ABC-type thermal ALD of IrSi (A = Ir(CH₂CHCH₂)(CO)₃, B = Si₂Cl₆, C = H₂) on Si-terminated IrSi(011) (cell axes b < a < c) (doses: 10 Pa for 2 s then 100 Pa for 10 s then 100 Pa for 10 s, with 5 s purges) was studied in a mean-field microkinetic model on r²SCAN+rVV10//rev-vdW-DF2 (worse than guessing on published processes) (remark: this model missed its lab check; growth from the precursor alone may be false; the model has no sink for the precursor's carbon, so any that stays limits growth; no growth of IrSi, with solid C favoured; that may be false, as this functional puts deposition too far uphill), where its net Ir growth per cycle at 100 °C equals 0.00 atoms/nm² and its net Si growth per cycle at 100 °C equals 0.00 atoms/nm².
Within r²SCAN+rVV10 on r²SCAN geometries, an extra Bi atom in organosilicate glass (SiCOH) with one methyl group to each Si (charge +1, Fermi level at mid-gap, mean over cells' lowest sites) (remark: not checked against measurements; the glass is a bond-switching model) is found to have a solution energy referenced to bulk Bi of 2.93 eV and an incorporation energy relative to an isolated Bi atom of 0.38 eV.
the decomposition of surface-bound H₂O₂ to surface-bound OOH and hydrogen adatom on Ir(111) was studied in optB88-vdW//rev-vdW-DF2 (remark: the same calculation in rev-vdW-DF2 missed its lab check; further bonds break past the saddle), where its activation energy (Ea) relative to the adsorbed reactant state equals 0.58 eV and its apparent activation barrier, referenced to the gas-phase reactant equals -0.09 eV.
the product complex of the gas-phase ligand exchange TaCl5 + Zn(C2H5)2 → Ta(C2H5)Cl4 + Zn(C2H5)Cl (singlet) was studied in ωB97X-D3(BJ), where its distance between the Zn and Cl atoms that become bonded in the reaction equals 2.41 angstrom and its MBO of the Zn–Cl bond that forms in the reaction equals 0.43.
An added Cl atom (bonded to 1 Si at 2.10 Å; 0.7 Å into the amorphous SiO2 from the interface) at a regular Si-Si bond with added H and Cl (charge 0; 1.0 Å into the Si from the interface) in a stack of SiO2 on Si(001) (model 2) was studied in r²SCAN ΔSCF on HSE06 geometries (remark: atoms' shifts narrowly missed their lab check; one small model of the interface), where its binding energy of the chlorine 2p3/2 core level with respect to the top of the silicon valence band, calibrated on one measured line equals 199.08 eV.
Within DLPNO-CCSD(T)/CBS//B3LYP-D4 plus ωB97M-V/SMD solvation with no outer waters, [In(C₂H₈N₂)(H₂O)₄]3+ + C₂H₈N₂ = [In(C₂H₈N₂)₂(H₂O)₂]3+ + 2 H₂O (aqueous) (ligand, in any protonation state: ethylenediamine) (remark: the same calculation in ωB97M-V/SMD missed its lab check; the method's mean absolute error on like measurements is 9.5 log units) is found to have a log K for binding at 25 °C of 16.0.
the reactant complex of the gas-phase oxidative addition RhCl(PF3)2 + Si2H6 → Rh(SiH3)2Cl(PF3)2 (singlet) was studied in ωB97X-D3(BJ), where its Si–Si distance (breaking bond) equals 2.33 angstrom, its Mayer bond order of the silicon–silicon bond that breaks during the reaction equals 0.89, its internuclear distance R(Rh–Si) for the shorter bond formed on going from reactants to products equals 2.53 angstrom, its Mayer bond order of the shorter Rh-Si bond formed in the reaction equals 0.41, its Rh···Si separation for the longer bond made in the reaction equals 3.07 angstrom and its Mayer BO of the longer Rh-Si bond created by the reaction equals 0.13.
A C atom (in C4H10AlO; bonded to 3 H and Al) of reacted AlMe2(OiPr) (split into C4H10AlO (on Mo) and CH3 (on Mo)) on pristine molybdenum (110) substrate (adsorbed at an areal density of 0.89/nm²) was studied in PBEsol ΔSCF on r²SCAN+rVV10 geometries (remark: its lab check passed, but had no case like this; other products may be lower; the hole is probably overscreened in this small cell; a charge-transfer final state, so the main line may lie higher), where its C 1s core-level binding energy relative to EF (calibrated against one experimental peak) equals 283.85 eV.
Within rev-vdW-DF2//r²SCAN+rVV10, the reaction Hf(NH3)* + 4 Cl* → Hf vacancy + HfCl4(NH3)(g) at a top Hf atom (originally bonded to 4 O and 3 Cl) on chlorinated monoclinic HfO2(-111), with 9.2 Cl per nm² (1.31 nm² cell) (remark: not checked against measurements; includes the strain of a crowded layer; may include a rearrangement of the surface) is found to have an energy to desorb the etch product of 1.65 eV.
the gas-phase reaction SiMe(OMe)3 + HF → SiMeF(OMe)2 + MeOH was studied in transition-state theory on CCSD(T)//PBE0-D3(BJ) (remark: not checked against measurements; the barrier from the reactants' complex may be much higher), where its common logarithm of the pseudo-unimolecular rate constant in s⁻¹ at 200 °C with the co-reactant at 100 Pa equals -5.0, its common logarithm of the pseudo-unimolecular rate constant in s⁻¹ at 300 °C with the co-reactant at 100 Pa equals -3.7 and its common logarithm of the pseudo-unimolecular rate constant in s⁻¹ at 400 °C with the co-reactant at 100 Pa equals -2.9.
Within r²SCAN + a Boltzmann size-effect model, Nb₂SnC MAX phase (P6₃/mmc) ((112̄0) surface orientation, [11̄00] transport direction, no grain boundaries, purely diffuse surface scattering) (remark: not checked against measurements; its bulk resistivity comes from a calculation that missed its lab check) is found to have an electrical resistivity as a 5 nm thin film at 295 K of 22.9 uOhm cm, an electrical resistivity as a 10 nm thin film at 295 K of 18.7 uOhm cm and an electrical resistivity as a 20 nm thin film at 295 K of 16.3 uOhm cm.
Within RPBE on r²SCAN geometries, the neutral vacancy in cubic W (Pm3̄n) (remark: not checked against measurements) is found to have a defect formation energy of 3.47 eV.
Within transition-state theory on optB88-vdW//r²SCAN+rVV10, the reaction [C2H5O]* + HfCl4 → Cl* + [C2H5O]HfCl3 at a full inhibitor layer of ethanol (bound by EtOH + OH* → C2H5O* + H2O; 5.6 per nm²) on Cu2O(100) with 5.6 bridging OH per nm² (a model of copper's native oxide) (1.43 nm² cell, gas at 10 Pa) (remark: not checked against measurements; a higher saddle may lie on the way; an unconfirmed saddle; with estimated vibrations) is found to have an Arrhenius activation energy for reaction from the adsorbed state (250 °C) of 0.92 eV, a decadic logarithm of the rate coefficient in s⁻¹ for reaction out of the adsorbed state at 250 °C of 3.7 and a base-10 logarithm of the reactive sticking coefficient, 250 °C of -9.4.
Pca2₁ HfO₂ with 6.25% Nd on cation sites, compensated by vacancies on 1.56% of O sites (film orientation (111), biaxial strain 0%, alloy model: one Hf₃₀Nd₂O₆₃ SQS, domain state: single, tensor axes: 1 = long axis, 3 = P direction from the fluorite reference) was studied in r²SCAN+rVV10 (remark: not checked against measurements), where its piezoelectric coefficient e33 equals -1.44 C m⁻², its piezoelectric coefficient e31 equals -1.52 C m⁻², its piezoelectric coefficient e32 equals -1.50 C m⁻², its piezoelectric coefficient e15 equals -0.24 C m⁻² and its piezoelectric coefficient e24 equals 0.60 C m⁻².
Within PBEsol, the band of the antisymmetric Si-O stretch of O bonded to two Si (one mode per cell) at the reacting site after the step O-H* + Si2Cl6 → O-Si(SiCl3)Cl2* + HCl (SiCl3 = trichlorosilyl) on SiO₂ (amorphous, surface OH: 4.1 nm⁻²) (lateral cell size 1.5 nm²) (remark: not checked against measurements; one small patch, and a learned potential made the glass; the product may have lower forms) is found to have a per-cell infrared absorption intensity for light polarized normal to the surface of 350 km/mol.
Within r2SCAN, an In atom (bonded to 6 O; 3.96 Å from the defect) at interstitial H (charge +1; as a hydroxyl; nearest metals In at 2.6 Å, In at 2.6 Å, In at 2.7 Å, Ga at 2.8 Å and In at 3.0 Å) in amorphous In-Ga-Zn-O (In:Ga:Zn = 4:2:3) (remark: such values missed their lab check, which had only other elements; a learned potential made the glass) is found to have an indium-115 quadrupolar coupling C_Q of 193 MHz and an EFG asymmetry parameter η of 0.81.